Computed values

Formula  Space group  Theory  Lowest optical phonon at the zone centre (negative if imaginary) [cm⁻¹]
tetragonal Al1 Ta4 W5  P4/mmm, #123  r²SCAN  45.60